Fe on Ga's site next to interstitial Li in beta-Ga2O3 [C2/m] (in its lowest form at each charge) was studied in DD-r²SCAN (remark: the pair may not be bound; not checked against measurements), where its relaxation volume of the defect with charge +2, electron chemical potential at the VBM equals 5.4 Å³ and its ΔV_rel (q = +2, E_F = E_C) equals 19.8 Å³. Within r²SCAN on r²SCAN+rVV10 geometries, a surface Ti atom (bonded to H and 9 Ti, and to C and Si of the adsorbate; 0.3 Å below the adsorbate-free surface's top heavy atom; one of 2 alike) beside reacted SiMe3Cl (split into C3H7Si (on Ti), 2 × H (on Ti) and Cl (on Ti)) on adsorbate-free Ti (0001) facet (surface concentration Γ = 0.84 nm⁻²) (remark: other products may be lower) is found to have a Ti Bader charge (ground state) of 0.11 e and an atoms-in-molecules (AIM) charge on Ti with the core vacancy present and its charge counted of -0.49 e. Randomly placed Ga atoms on Ta sites in Ta [Im-3m] (12.0 per 100 lattice sites) was studied in r²SCAN on PBEsol geometries, where its density of states at the Fermi level equals 0.94 states/(eV atom). Carbon at the aluminum position (C_Al) in α-Al2O3 (defect charge of -1) was studied in DFT (PBEsol), where its d(C–O) for the 4th nearest O atom equals 2.21 Å, its spring constant along the line from carbon to the 4th closest oxygen atom equals 0.5 eV/Å², its d(C–O) for the 5th nearest O atom equals 2.33 Å, its spring constant along the line from carbon to the 5th closest oxygen atom equals 0.8 eV/Å², its d(C–O) for the 6th nearest O atom equals 2.60 Å and its spring constant along the line from carbon to the 6th closest oxygen atom equals 1.1 eV/Å². Within r²SCAN ΔSCF, an O atom (bonded to 4 Hf at 2.11 to 2.32 Å; 2.5 Å from the defect's centre; 3.5 Å into the amorphous HfO2 from the electrode's outer plane) at H on O's site (1.3 Å outside the electrode's outer plane) in a stack of amorphous HfO2 between W(110) electrodes with 6.2 more O per nm² (remark: atoms' shifts narrowly missed their lab check; one small model of the interface; the stack has a lower, rebuilt form; the oxide's binding energies are probably too high) is found to have a Fermi-level-referenced O 1s binding energy (calibrated with one measured line) of 531.24 eV. An H atom (neighbours Zn at 1.62 Å (which has 3 O), Zn at 1.70 Å (3 O); nearest O at 2.59 and 2.84 Å) at an O vacancy holding one H (charge 0; as H on metal; the missing O was bonded to 1 Ga and 2 Zn; nearest metals Zn at 1.6 Å, Ga at 1.9 Å, Zn at 1.9 Å, Ga at 3.3 Å and Ga at 3.4 Å) in amorphous Ga-Zn oxide (Ga:Zn = 1:1) was studied in HSE06 on r²SCAN geometries (remark: a learned potential made the glass; this form is never the stable one in HSE06), where its s-like net spin within the atom's PAW radius equals 0.040 electrons. gaseous MoFCl4 (name: tetrachlorofluoromolybdenum) was studied in binary-encounter-Bethe (BEB) theory on Hartree-Fock orbitals with an ωB97M-V threshold (remark: not checked against measurements; its ionization threshold is unsure), where its 10 eV total electron ionisation (EI) cross-section equals 0.0112 Å², its 12 eV total electron ionisation (EI) cross-section equals 0.144 Å² and its 15 eV total electron ionisation (EI) cross-section equals 1.30 Å². Within LAK on r²SCAN geometries, a Ga atom (bonded to 5 O at 1.88 to 2.06 Å) in amorphous indium-gallium oxide (1:5 In:Ga) (non-defective cell, melt-quench realization 4) (remark: such values missed their lab check; a learned potential made the glass; the sign means little, as η is near 1) is found to have a ⁷¹Ga NMR quadrupolar coupling parameter C_Q of -9.0 MHz.